Calculated properties

Task: estimate the r2SCAN+rVV10 result for the reaction Hf(NMe2)4 → C8H23HfN4* + H* (by C-H scission; Hf(NMe2)4 = tetrakis(dimethylamido)hafnium) at a full inhibitor layer of acetic acid (bound by AcOH → C2H3O2* + ½ H2; 7.4 per nm²) on clean W(110) surface (1.48 nm² surface unit cell) (remark: the inhibitors move aside, over an unknown barrier).
Answer: transition-state C–H distance (reacting atoms) 1.61 angstrom, transition-state H–W distance (reacting atoms) 1.92 angstrom and transition-state C–W distance (reacting atoms) 3.15 angstrom

Q: What does r2SCAN+rVV10 give for the reaction Ru(chd)(CO)3 → C9H7O3Ru* + H* (by C-H scission; Ru(chd)(CO)3 = tricarbonyl(1,3-cyclohexadiene)ruthenium) at a full inhibitor layer of ethanol (bound by EtOH → C2H5O* + ½ H2; 5.7 per nm²), less one molecule per cell, on clean Ru(0001) surface (1.57 nm² surface unit cell) (remark: an unconfirmed saddle; the inhibitors move aside, over an unknown barrier)?
A: The transition-state C–H distance (reacting atoms) is 1.19 angstrom, the transition-state H–Ru distance (reacting atoms) is 1.76 angstrom and the transition-state C–Ru distance (reacting atoms) is 2.41 angstrom.